Calculations on an O atom (bonded to 2 In and 2 Zn; 3.75 Å from the defect) at interstitial H (charge -1; as a hydroxyl; nearest metals Ga at 2.3 Å, Zn at 2.4 Å, Zn at 2.7 Å, In at 2.8 Å and Ga at 2.8 Å) in amorphous InGaZnO_x (In/Ga/Zn molar ratio 1/3/2) with HSE06 on r2SCAN geometries (remark: such values missed their lab check; a learned potential made the glass; metals trap two of the electrons, and in HSE06 such forms are almost never as stable as charge +1; includes a lasting rearrangement of the glass; the sign means little, as η is near 1) yield a C_Q (e²qQ/h) of ¹⁷O of -1.86 MHz.
With PBEsol on HSE06 geometries, we obtain for C(Si)–Te(Si) in silicon-I (charge +1, spin 1/2, about C3v symmetry, nucleus: Si with 4 Si at 2.36 Å, 9.24 Å from the atom with the most spin, mean of 3 alike) (remark: sensitive to the k-mesh; the isotropic part lacks core polarization) a Si-29 contact hyperfine constant of -4.24 MHz and an A_dip(²⁹Si) (A∥ = A_iso + 2A_dip) of 0.17 MHz.